Calculated properties

water-solvated [CrOF4(H2O)] complex, distorted octahedral, singlet by ωB97M-V/SMD//B3LYP-D4 with no outer waters => lowest Wiberg index of any chromium–fluorine bond 0.72, max. WBI(Cr–F) 0.73, Wiberg index of the chromium–oxo bond 2.17, Wiberg bond index (WBI) of the Cr–water bond 0.14